Simulation summary

formula & space group & case & functional & remark & result \\
\hline
W & Im-3m & Zn on W's site at the 1/2⟨111⟩ edge dislocation, Burgers vector 1/2⟨111⟩, line along ⟨112⟩, glide plane (110), one defect per 7.7 Å of line & DFT-PBEsol & - & Zn nearest-neighbour distance at the dislocation core 2.47 Å; Löwdin atomic charge of Zn at the dislocation core 1.11 e; core-centre distance of the minimum-energy site 0.9 Å; percentage excess in Voronoi volume at its preferred site in the pristine core -2.8 % \\
extra zinc atom in organosilicate glass (SiCOH) in which every Si bears one methyl group & - & charge +2 e, most stable site in each amorphous cell, cell-averaged & DFT-r2SCAN & this method missed its lab check; the glass is a bond-switching model & shortest interatomic distance from Zn 1.97 Å \\
GaAs & F-43m & interstitial Zn at the As core of the 30° Shockley partial, Burgers vector 1/6⟨112⟩, line along ⟨110⟩, glide plane (111), core structure: glide set, with its core atoms paired along the line, one defect per 16.0 Å of line & DFT-r2SCAN & - & nearest-neighbor distance of Zn at the dislocation core, charge state 0 2.32 Å; net atomic charge of Zn at the dislocation core from Löwdin population analysis, charge state 0 1.20 e; distance from the dislocation core center to the most stable site, q = 0 1.0 Å; excess Voronoi volume of its most stable site in the clean dislocation core, for charge state 0 3.0 % \\
AlAs & F4̄3m & Zn_Al at the (110) APB, laterally displaced from the ideal structure, net charge -1 e (e > 0) & DFT-r2SCAN & - & d_min(Zn–X) at the site nearest the fault plane, X = any neighboring atom 2.405 Å; dNN(Zn) far from the fault 2.45 Å \\
densified glassy SiO₂ with a single Zn interstitial & - & charge 0 e, most stable site in each amorphous cell, cell-averaged & DFT-r2SCAN & this method missed its lab check; the glass is a bond-switching model & shortest interatomic distance from Zn 2.47 Å \\